DFT results

rev-vdW-DF2 predicts that H2 adsorbed on bare Pd(111) (coverage 0.95 per nm², intact) (remark: at best metastable, as a reacted form is lower in r2SCAN+rVV10) has a shortest bond from adsorbate H to surface Pd of 1.77 Å.